4H-silicon carbide, Si-site Re (Re<sub>Si</sub>), 4H polytype, charge +2, spin 1/2, on the quasi-cubic site of Si, about C1 symmetry, nucleus: Si with 4 C at 1.86 to 1.92 Å, 3.15 Å from the atom with the most spin, mean of 2 alike / r2SCAN on HSE06 geometries (remark: the isotropic part lacks core polarization) / ²⁹Si isotropic hyperfine coupling constant: -27.7 MHz / anisotropic ²⁹Si hyperfine constant b (A∥ = a + 2b): -2.74 MHz
the aqueous reaction SiHF2(SiH3) + HOCl → HCl + SiF2(OH)(SiH3), undissociated molecules at 1 mol/L in pure water, no explicit solvent / ωB97M-V/SMD//B3LYP-D4 (remark: checked against only a few measurements) / free-energy change ΔG from reactants to products at 25 °C: -370.1 kJ/mol / electronic energy of reaction: -375.6 kJ/mol